Computed values

Crystal; Space group; System; Functional; Ionization energy [eV]
Ba2GeAs2 (001); No. 14; outermost layer Ge, subsurface Ba, from the bulk band edges; r²SCAN+rVV10; 3.2